Computed values

| crystal | space group | case | functional | result | expt. |
|---|---|---|---|---|---|
| B$_{2}$NP | P3m1, No. 156 | - | PBE | elastic tensor component C$_{13}$ 55.30 GPa; elastic tensor component C$_{33}$ 643.8 GPa; elastic tensor component C$_{44}$ 166.6 GPa; VRH Poisson's ratio 0.164; empirical Vickers hardness estimate 27.96 GPa; polycrystalline longitudinal sound velocity 12.15 km/s | - |
| tin monoxide | Pmmn, No. 59 | substitutional Ga impurity at the Sn site, -1.6% equibiaxial strain parallel to (100), Ga doping level 12.5% | PBE+D2 | density of states N(E) averaged over approximately E$_{F}$ ± 0.4 eV 0.127 states/eV per atom | - |
| B1 hafnium nitride | - | - | LDA | a 4.464 Å | a = 4.51 Å (cubic, combustion-synthesized powder) |
| AlGa$_{2}$P$_{3}$ | I$\bar{4}$m2, No. 119 | - | PET-OMAD-S (machine-learned potential) | enthalpy of formation -0.5 eV/atom | - |